DFT results

Q: What does r2SCAN (CP2K, on a learned potential's structure, repeats: 2x2x1) give for B hopping along Si⁰-Si²⁺-O at a Si(110)/SiO2 interface, model E (entry 21: Si-Si 2.37 Å, Si-O-Si 134°) with charge +1?
A: The formation energy relative to the atom in crystalline Si and a host with the same charge is 2.03 eV.

Task: estimate the HSE06 result for Ga hopping along O-Si⁴⁺-O at a Si(110)/SiO2 interface, model E (around 30: Si-O-Si 169° and 150°) with charge +1.
Answer: formation energy relative to the atom in crystalline Si and a host with the same charge 2.20 eV

Q: What does HSE06 give for hydrogen diffusion via Si⁰–Si²⁺–O in Si(001)/SiO2 interface model A (entry 20, d(Si–Si) = 2.36 Å, ∠Si–O–Si = 139°) with charge q = +1?
A: The formation energy relative to the atom in crystalline Si and a host with the same charge is -1.38 eV, the energy change in the hop is -0.170 eV and the migration barrier is 1.66 eV.

Task: estimate the HSE06 result for P hopping along O-Si⁴⁺-O in amorphous SiO2, model F (around 50: Si-O-Si 126° and 130°) with charge +1.
Answer: formation energy relative to the atom in crystalline Si and a host with the same charge -0.53 eV, energy change in the hop 1.99 eV and migration barrier 3.09 eV

Q: What does HSE06 give for B hopping along Si³⁺-NH(for O)-Si⁴⁺ at a Si(110)/SiO2 interface, model E (across 2: Si-O-Si 121°) with charge +1?
A: The formation energy relative to the atom in crystalline Si and a host with the same charge is 1.45 eV, the energy change in the hop is -0.210 eV and the migration barrier is 0.81 eV.

Task: estimate the HSE06 result for F diffusion hop via Si⁰–Si³⁺–O at the SiO2/Si(111) interface (q = -1, model A, entry 45, d(Si–Si) = 2.36 Å, ∠Si–O–Si = 141°).
Answer: formation energy relative to the atom in crystalline Si and a host with the same charge -0.88 eV, energy change in the hop -1.51 eV and migration barrier 0 eV